[PBE] LiCaMg₂ (space group P4/mmm, no. 123), (001) biaxial strain, ε_∥ = +3.6%, ε_⊥ = 0: mean distance to the nearest neighbour = 3.212 Å, shortest distance from Ca to its first shell of neighbours = 3.526 Å, longest distance from Ca to its first shell of neighbours = 3.954 Å
[PBEsol] MgScAlO4 (space group R3m), +1.6% uniaxial strain along [11-20], other dimensions held: mean distance to the nearest neighbour = 1.934 Å, shortest distance from Mg to its first shell of neighbours = 1.961 Å, longest distance from Mg to its first shell of neighbours = 1.991 Å